Computed values

Calculations on polar Pca2₁ Hf0.5Zr0.5O2 containing Al on 6.25% of cation sites together with compensating O-site vacancies on 1.56% of O sites ((001) thin film under +1% biaxial strain, one quasirandom Hf15Zr15Al2O63 supercell) with r²SCAN (remark: not checked against measurements) yield an a-axis lattice constant of 5.313 angstrom, a b of 5.080 angstrom and a unit-cell edge c of 5.038 angstrom. With optB88-vdW//rev-vdW-DF2, we obtain for MoO2I* → MoOI* + O* on Mo(110) precovered with 6.2 O/nm² (1.12 nm² surface supercell) (remark: the same calculation in rev-vdW-DF2 missed its lab check on clean surfaces' barriers; the layer rearranges into a higher form than its reference, and a lower one may exist) a forward barrier E_a,fwd, referenced to the adsorbed reactant of 0.33 eV and an E_a,rev (from separately adsorbed products) of 0.98 eV. Calculations on an O atom (bonded to 3 In; to 4 In without the defect; 3.00 Å from the defect) at an O vacancy holding one H (charge -1; as H on metal; the missing O was bonded to 2 In and 1 Ga; nearest metals In at 1.6 Å, In at 2.0 Å, In at 2.9 Å, In at 3.5 Å and Ga at 3.5 Å) in amorphous InGaZnO4 with a low mass density of 5.24 g cm⁻³ with r²SCAN (remark: not checked against measurements; a learned potential made the glass; metals trap two of the electrons, and in HSE06 such forms are almost never as stable as charge +1; without the cell's charged background, about 0.2 eV higher per unit of positive charge; with the core hole its sign may differ) yield an O 1s binding energy shift in the initial-state approximation, relative to the O mean in the pristine film of -0.35 eV and a defect-induced initial-state shift in the O 1s binding energy of the same atom of -0.35 eV. With B2GP-PLYP-D3(BJ)//ωB97X-D3(BJ), we obtain for the gas-phase dissociative electron attachment e⁻ + W(NtBu)2(NMe2)2 → W(NtBu)2(NMe2) + NMe2⁻ (remark: not checked against measurements) a reaction threshold energy from thermochemistry at 0 K of 3.42 eV. Calculations on the etch step *Hf + *OH + HF(g) → *Hf-F + H2O(g) (HF turning OH into H2O; once the site has reacted with 1 HF) on bare m-HfO2(001) surface (surface unit cell of 1.06 nm²) with rev-vdW-DF2//r2SCAN+rVV10 (remark: not checked against measurements; a better way to the gas may need less; the surface is metastable, as it has a lower form) yield a product desorption energy of 1.70 eV. Calculations on off-center O on Mo's site in MoSi2 [I4/mmm] with PBEsol + defect scattering theory (remark: not checked against measurements; only the initial slope, as a whole at.% may add far less) yield a Tr(Δρ_0)/(3c) (c → 0) of 89.5 μΩ cm per at.%. Calculations on an O atom (in C9H9O3Ru; bonded to C) of the adsorbed product of the step Ru(dmbd)(CO)3 → C9H9O3Ru* + H* (Ru(dmbd)(CO)3 dissociates at a C-H bond of one of the diene's methyls; dmbd = 2,3-dimethylbutadiene) on Ru(0001) with a quarter monolayer of atomic oxygen adsorbed at hcp hollows in a (2×2) arrangement (coverage 0.99 × 10¹⁴ cm⁻²) with r2SCAN on r2SCAN+rVV10 geometries (remark: the product may have lower forms) yield an atoms-in-molecules (AIM) charge on O in the ground state of -1.13 e, a QTAIM charge of O in the presence of the core hole, including the hole's charge of -0.71 e and a Bader electrons gained by the adsorbate upon core-hole creation (overestimates the charge transfer) of 0.87. With transition-state theory on ωB97M-V//r2SCAN+rVV10 with a CCSD(T) cluster correction, we obtain for the reaction N-H* + AlCl3 → N-AlCl2* + HCl (first ligand exchange) on β-Si3N4(0001) terminated with 6.0 NH2 and 6.0 NH groups per nm² (surface cell area 1.50 nm²) (remark: r2SCAN+rVV10 missed its lab check on barriers; the products lie above the transition state; the saddle may be that of another motion) a log10 of the surface reaction rate constant in s⁻¹, starting from the adsorbed state, at 100 °C of -4.6, a log10 of the surface reaction rate constant in s⁻¹, starting from the adsorbed state, at 200 °C of -0.9, a log10 of the surface reaction rate constant in s⁻¹, starting from the adsorbed state, at 300 °C of 1.6 and a log10 of the surface reaction rate constant in s⁻¹, starting from the adsorbed state, at 400 °C of 3.3. Calculations on a P substitutional on Si in orthorhombic Si2N2O [Cmc21] (charge -2, spin 1/2, about C1 symmetry, nucleus: N with 2 Si at 1.72 Å and 1 P at 1.76 Å, 1.76 Å from the atom with the most spin) with r2SCAN on HSE06 geometries (remark: this charge is never the stable one) yield a ¹⁴N nuclear quadrupole coupling constant of -2.69 MHz and a spin-up minus spin-down electron count in the atom's Voronoi cell of 0.062 electrons. With LDA, we obtain for orthorhombic HfO2 (Pbcn, nonpolar) doped with 6.25 cation% La and 3.12 anion% F (0 GPa, Hf30La2O62F2 quasirandom supercell, single configuration) (remark: not checked against measurements) a smallest of the three pseudocubic lattice parameters of 4.953 angstrom, a middle pseudocubic lattice parameter of 5.153 angstrom and a max(a_pc, b_pc, c_pc) of 5.599 angstrom. With HSE06, we obtain for an O vacancy with added 2 H near the interface of amorphous Al2O3 on amorphous SiO2 (0.6 Å into the amorphous Al2O3 from interface 1) (remark: one site in one model; a lower structure may be missing; the passivant doesn't stay bonded at the defect; includes a wider rearrangement of the stack; an unsure charge correction; its depth differs with its charge; not checked against measurements) a binding energy of 2 H relative to free atoms (positive = bound), with the Fermi level at the valence band maximum of amorphous Al2O3 of 9.43 eV. Calculations on a random substitutional bcc Mo0.917Nb0.083 alloy at the midpoint of the (110) GSFE curve for slip vector 1/2[1-11] (local composition same as the bulk alloy (unsegregated)) with r²SCAN (remark: rough) yield an expansion normal to the fault plane of 0.18 angstrom. Calculations on interstitial P in alpha-Al2O3 [R-3c] (charge +3, no free-carrier scattering, 1e20 defects/cm³, averaged over directions) with PBEsol (partly with r2SCAN force constants) + T-matrix and Boltzmann transport (remark: the same calculation in r2SCAN missed its lab check on dopants that give free carriers; the defect's scattering is probably a little low) yield a κ_L (300 K, massless defect, IFC perturbation only) of 26.0 W m⁻¹ K⁻¹. With r2SCAN+rVV10, we obtain for w-GaN:Dy with Dy at 8.33% of cation sites (0 GPa, Ga44Dy4N48 quasirandom supercell, single configuration) (remark: not checked against measurements) a thickness-extensional coupling factor squared, k_t² of 3.2 %. Calculations on gaseous NbCl5 (10 Pa in N2 carrier gas at 100 Pa) with unimolecular rate theory on CCSD(T)//PBE0-D3(BJ) (remark: the same calculation in ωB97M-V missed its lab check on main-group rates) yield a log10(k_max / s⁻¹) for total one-step unimolecular decomposition at 100 °C, with k_max an upper bound of -20.8, a log10(k_max / s⁻¹) for total one-step unimolecular decomposition at 200 °C, with k_max an upper bound of -12.8, a log10(k_max / s⁻¹) for total one-step unimolecular decomposition at 300 °C, with k_max an upper bound of -7.7, a log10(k_max / s⁻¹) for total one-step unimolecular decomposition at 400 °C, with k_max an upper bound of -4.4 and a T at which k_uni,max = 0.01 s⁻¹ (upper bound, all one-step unimolecular decomposition channels) of 505 °C. With B2GP-PLYP-D3(BJ)//ωB97X-D3(BJ), we obtain for the gas-phase ion-pair formation e⁻ + InH(NEt2) → InH⁻ + NEt2⁺ (rearranged) + e⁻ (remark: not checked against measurements) a reaction threshold energy from thermochemistry at 0 K of 5.94 eV.